(100)-oriented tetragonal HfZrTi2N4 surface (I4/mmm), 8.8 Å film; SevenNet-l3i5 (machine-learned potential); surface energy 1.4 J/m^2
(110)-oriented tetragonal TaMo4 surface (I4/m), 9.9 Å film; LDA; surface energy 3.5 J/m^2
A-type Y2O3 (P-3m1), (0001) surface, 17.4 Å film; CHGNet 0.3.0 (machine-learned potential); surface energy 0.6 J/m^2 [lab value: Y2O3 (cubic, Ia-3): mean surface energy 1.66 J/m² (surface enthalpy)]
SrAl2Si2 (P-3m1), (10-11) surface, 13.1 Å film; PBE; surface energy 0.9 J/m^2
(111)-oriented vacancy-ordered double perovskite Rb2PdCl6 surface, 11.4 Å film; PET-OMAD-S (machine-learned potential); surface energy 0.1 J/m^2
rutile (TiO2), (001) surface plane, 14.6 Å film; Buckingham (force field); surface energy 2.4 J/m^2 [lab value: TiO2 (rutile, P42/mnm): mean surface energy 2.2 J/m² (calorimetry)]
(100)-oriented orthorhombic GeSe2 surface (Fdd2), 12.7 Å film; PET-OMat-S (machine-learned potential); surface energy 0.3 J/m^2
(001)-oriented NaCl-type YSb surface, 18.6 Å film; revPBE (remark: doubtful: it includes the strain energy of another functional's geometry); surface energy 0.5 J/m^2
(11-20)-oriented trigonal Cd3SeTe2 surface (P3m1), 9.2 Å film; PBE; surface energy 0.2 J/m^2
PtPd2Ni3Si3 (Amm2), (010) surface, 10.5 Å film; MACE-MPA-0 (machine-learned potential); surface energy 1.7 J/m^2
(11-20)-oriented rhombohedral Zn2SSe surface (R3m), 5.8 Å film; PBE (remark: doubtful: it includes the strain energy of another functional's geometry); surface energy 0.4 J/m^2
(110)-oriented monoclinic SrCaN surface (P2/m), 9.5 Å film; AM05 (remark: doubtful: it includes the strain energy of another functional's geometry); surface energy 0.7 J/m^2
(10-10)-oriented wurtzite ZnS surface (P6_3mc), 13.3 Å film; Stillinger-Weber (force field); surface energy 1.0 J/m^2
(101)-oriented tetragonal TiNiSi4 surface (P4/mmm), 12.6 Å film; PBEsol; surface energy 1.6 J/m^2
Ga2AlPAs2 (I-4m2), (100) surface, 7.9 Å film; revPBE+D3 (remark: doubtful: it includes the strain energy of another functional's geometry); surface energy 0.9 J/m^2
(110)-oriented orthorhombic YbH2 surface (Pnma), 5.9 Å film; r²SCAN (remark: doubtful: it includes the strain energy of another functional's geometry); surface energy 1.0 J/m^2